| crystal | symmetry | system | functional | remark | result |
|---|---|---|---|---|---|
| the reaction HCHO* → HCO* + H* on Ir(111) precovered with 13.6 F per nm² | - | 1.03 nm² cell | optB88-vdW//rev-vdW-DF2 | the same calculation in rev-vdW-DF2 missed its lab check on clean surfaces' barriers; any barrier to entering the layer is left out | energy of the activated complex relative to the reactant in the gas phase -1.08 eV |
| a-HfO₂ slab with 6.7 surface OH per nm² | - | reaction O-H* + MoOF4 → O-MoOF3* + HF, 1.19 nm² cell, gas at 10 Pa | transition-state theory on HSE06-D3(BJ)//r2SCAN+rVV10 | not checked against measurements; one patch of a glass that a learned potential made | Arrhenius activation energy for desorption of the gaseous product at 250 °C 0.61 eV; log10 of the desorption rate constant of the gaseous product in s⁻¹ at 250 °C 11.1 |
| aqueous reaction C6H18O3Si3 (SMILES C[Si]1(C)O[Si](C)(C)O[Si](C)(C)O1) + H2O → Si(OH)(CH3)2(OSi(CH3)2(OSi(OH)(CH3)2)) | - | undissociated molecules at 1 mol/L in pure water, no explicit solvent | r2SCAN-D4/SMD//B3LYP-D4 | checked against only a few measurements | change in Gibbs energy on reaction at 25 °C 14.7 kJ mol⁻¹ |
| the reaction acac* → CH3C(O)CC(CH3)O* + H* on Al/Ni-terminated NiAl(110) | - | acac: acetylacetonate | harmonic transition-state theory on RPBE//rev-vdW-DF2 | - | lg(k_fwd/s⁻¹) at 200 °C 4.4; lg(k_fwd/s⁻¹) at 300 °C 5.8; lg(k_fwd/s⁻¹) at 400 °C 6.7; log10 of the backward rate constant in site⁻¹ s⁻¹ at 300 °C and unit coverages 7.5 |
| α-cristobalite SiO₂(101) with a surface fluorine density of 4.9 nm⁻² | - | etch step (*O)3SiF + H(g) → (*O)2SiHF + *O• (H• breaking the Si-O back bond, from the Si side), 1.63 nm² cell | r2SCAN+rVV10 | - | r(Si–H) (newly formed bond, product) 1.46 Å |
| amorphous In-Ga-Zn oxide (In:Ga:Zn = 3:1:1) | - | In atom (bonded to 4 O; to 5 O without the defect; 2.71 Å from the defect) at an O vacancy (charge 0; the missing O was bonded to 3 In and 1 Ga; nearest metals Ga at 1.6 Å, In at 1.8 Å, In at 2.4 Å, In at 2.7 Å and In at 3.4 Å) | LAK on r2SCAN geometries | such values missed their lab check, which had only other elements; a learned potential made the glass | ¹¹⁵In quadrupolar coupling constant C_Q 256 MHz |
| H₂ interstitial in amorphous InGaZnO₄ with a low mass density of 5.24 g cm⁻³ | - | Fermi level at the conduction band minimum, against H2 gas | DD-PBE0 | a learned potential made the glass; not checked against measurements | standard deviation of the formation energy of intact H₂ over void-adjacent sites in charge state 0 0.03 eV |
| Cu₂O(100) slab with 5.6 bridge-bonded OH per nm² (native Cu oxide model) | - | TiCl4 adsorbed, 1.43 nm² cell, gas at 10 Pa | transition-state theory on optB88-vdW//r2SCAN+rVV10 | not checked against measurements; includes a rearrangement of the surface | log10 of the equilibrium site occupancy (fraction of sites) by the intact molecule at 250 °C, neglecting reactions -2.7 |
| amorphous indium gallium zinc oxide with an atomic ratio of In:Ga:Zn = 10:1:1 | - | In atom (bonded to 5 O; 3.63 Å from the defect) at an O vacancy (charge 0; the missing O was bonded to 3 In; nearest metals In at 1.8 Å, In at 2.3 Å, In at 2.3 Å, In at 3.1 Å and In at 3.6 Å) | r2SCAN meta-GGA | not checked against measurements; a learned potential made the glass; it may ionize in a larger cell; with the core hole its sign may differ | initial-state contribution to the In 1s binding energy shift from the average over In atoms in the defect-free film -0.14 eV; In 1s binding energy shift without final-state effects, relative to the same atom in the absence of the defect -0.16 eV |
| cubic Al₃Sc | Pm3̄m, cubic | fluorine at an interstitial site, another low site, F next to 2 Al, 1.48 Å from the nearest ideal Al site | r2SCAN meta-GGA | - | minimum F-Al distance 1.82 Å |
| amorphous Si₃N₄, surface groups: 4.3 NH₂/nm² + 4.3 NH/nm² | - | reaction N-H* + Ru(tmm)(CO)3 → N-Ru(CO)3(tmm·H)* (Ru(tmm)(CO)3 = tricarbonyl(trimethylenemethane)ruthenium) at a full inhibitor layer of benzoic acid (bound by PhCOOH + NH2* → C7H5O2* + NH3; 4.3 per nm²), 1.16 nm² cell | rev-vdW-DF2//r2SCAN+rVV10 | not checked against measurements; from a constrained structure, not a true saddle; its edge-sharing tetrahedra may be unusually reactive; one patch of a glass that a learned potential made; the slab has a lower form | ΔE_TS (vs. separated reactants) 4.65 eV; transition-state energy relative to the adsorbed state 5.10 eV; E_TS(inhibited) − E_TS(uninhibited), each at its best site 4.27 eV |
| tetragonal (P42/nmc) phase of HfO₂ doped with Ca on 9.38% of cation sites, with 4.69% of the O sites vacant for charge compensation | - | stress-free, one quasi-random Hf29Ca3O61 cell | r2SCAN+rVV10 | the tetragonal cell is distorted, and is tetragonal only on average; nearer to cubic than to tetragonal | Ca effective coordination number 6.6; mean interatomic distance from Ca to its bonded neighbors 2.363 Å; Hf effective coordination number 6.7; mean interatomic distance from Hf to its bonded neighbors 2.133 Å; O effective coordination number 3.5; mean interatomic distance from O to its bonded neighbors 2.142 Å |
| the aqueous cleavage of the Ga-P bond of GaCl2(H2O)-PH2 (a cluster model of GaP) by HCl | - | 3 further explicit waters, etchant at 1 mol/L, its parts already together, a path on which the metal first binds the new group | PBE0-D3(BJ)/SMD//B3LYP-D4 | this method missed its lab check; includes the metal's uptake of water; the metal may hold too few waters | complexation free energy at 25 °C (reactant complex minus separated reactants) 2.9 kJ mol⁻¹; relative Gibbs free energy of transition state 1 (H transfer, 25 °C, separated reactants = 0) 22.8 kJ mol⁻¹; Gibbs energy of the first intermediate relative to the separated reactants (with the bond whole and no new group other than water on the metal, 25 °C) 3.0 kJ/mol; G(TS2) − ΣG(isolated reactants) for the Ga–Cl bond-forming step at 25 °C 20.9 kJ mol⁻¹; relative free energy of the bond-intact second intermediate bearing a new non-aqua ligand on the metal (25 °C, sum of isolated reactants set to zero) -11.8 kJ mol⁻¹; ΔG_PC relative to isolated reactants (T = 25 °C) -30.5 kJ mol⁻¹ |
| C2H4 adsorbed on hydroxylated anatase TiO2(001), with 4.7 terminal OH per nm² | - | coverage 0.78 per nm², intact | r2SCAN+rVV10 | the real surface's reconstruction is left out | deformation energy of the surface 0.02 eV; adsorbate distortion energy 0.00 eV; interaction energy (E_int) of the distorted fragments, adsorbate and surface -0.41 eV; non-local dispersion part of the adsorption energy -0.13 eV; ΔZPVE upon adsorption 0.04 eV; maximum adsorbate vibrational wavenumber (harmonic approximation) 3222 cm-1 |
| ClF₃ adsorbed on a freestanding MoS₂ monolayer with one S vacancy per 16 top-layer S sites | - | coverage 0.72 per nm², reacted: split into F2Cl (unbound) and F (on Mo), 1 Cl-F bond opened | HSE06-D3//r2SCAN+rVV10 | not checked against measurements; other products may be lower | ΔE_ads, reactive, from the gas phase (exothermic < 0) -3.81 eV |
| reactant complex of the gas-phase protolysis Ir(Me-amd)(CO)2 + N2H4 → Ir(NH2NH)(CO)2 + HMe-amd | - | singlet; HMe-amd: N,N'-dimethylacetamidine, Me-amd: N,N'-dimethylacetamidinate | r2SCAN-D4//ωB97X-D3(BJ) | not checked against measurements | H − H(separated reactants) at 298 K -26.5 kJ mol⁻¹ |
| decomposition of adsorbed CH₃NCH to adsorbed CH₃N and adsorbed CH on the Mo(110) surface | - | - | rev-vdW-DF2 | - | C-N separation at the saddle point for the dissociating bond 1.96 Å; magnitude of the imaginary frequency at the transition state in the rigid-slab approximation 428 cm-1; Bader charge on the adsorbate in the transition state (net) -1.32 e; ZPE correction to the forward barrier -0.07 eV |
| O_N in the TiN(001)/a-ZrO₂/TiN(001) stack | - | in the electrode's outer plane at interface 1, at a site bonded to 5 Ti, 8.6×10¹³ per cm² | DFT (PBEsol) | one site in one model; the oxide holds a little charge at the Fermi level; only its sign was checked against measurements | change in n-type Schottky barrier height, ΔSBH_n (positive with rising EWF) -0.04 eV |
| gas-phase ion-pair formation e⁻ + SnMe3Cl → SnMe3⁺ + Cl⁻ + e⁻ | - | - | ωB97M-V//ωB97X-D3(BJ) | not checked against measurements | thermochemical threshold at 0 K 7.00 eV |
| clean W(110) | - | reaction Hf(OtBu)4 → C16H35HfO4* + H* (by C-H scission; Hf(OtBu)4 = tetrakis(tert-butoxo)hafnium) at a full inhibitor layer of (dimethylamino)trimethylsilane (bound by SiMe3(NMe2) → SiC5H14N* + ½ H2; 2.0 per nm²), less one molecule per cell,, 1.48 nm² cell | optB88-vdW//r2SCAN+rVV10 | not checked against measurements | ΔE_TS (vs. separated reactants) -0.82 eV; transition-state energy relative to the adsorbed state 0.81 eV; E_TS(inhibited) − E_TS(uninhibited), each at its best site 1.53 eV; reaction energy from the separated reactants to the adsorbed products -1.80 eV |
| Ga-Zn-O in the amorphous phase (Ga:Zn at. ratio 5:1) | - | O atom (neighbours Ga at 1.82 Å (which has 4 O), Ga at 1.85 Å (4 O), Zn at 2.05 Å (5 O)), defect-free, quenched sample 2 | HSE06 ΔSCF on r2SCAN geometries | not checked against measurements; a learned potential made the glass | XPS chemical shift ΔE_b of the O 1s level relative to its mean in the defect-free film -0.10 eV |
| amorphous indium gallium zinc oxide with an atomic ratio of In:Ga:Zn = 2:2:1 | - | Ga atom (bonded to 4 O at 1.84 to 1.89 Å) (the lower in coupling of 2 such), defect-free, quenched sample 4 | LAK on r2SCAN geometries | such values missed their lab check; a learned potential made the glass; the sign means little, as η is near 1 | ⁷¹Ga quadrupole coupling C_Q (eQV_zz/h) -17.1 MHz |
| B-substituted wurtzite GaN (8.33% cation-site substitution) | - | (0001) film at +2% biaxial strain, one quasi-random Ga44B4N48 cell, uniform polarization reversal through the layered hexagonal structure | r2SCAN+rVV10 | not checked against measurements | activation barrier for ferroelectric switching 416.2 meV per formula unit; ΔE between final and initial polarization states, E_final − E_initial, with dopants kept on their original sites 0.0 meV per formula unit |
| tetragonal (P42/nmc) phase of HfO₂ doped with Dy on 18.8% of cation sites, with 4.69% of the O sites vacant for charge compensation | - | stress-free, one quasi-random Hf26Dy6O61 cell | r2SCAN+rVV10 | the tetragonal cell is distorted, and is tetragonal only on average; nearer to cubic than to tetragonal | mean Born effective charge on Dy atoms 3.98 e; mean Born effective charge on Hf atoms 5.21 e; mean Born effective charge on O atoms -2.61 e |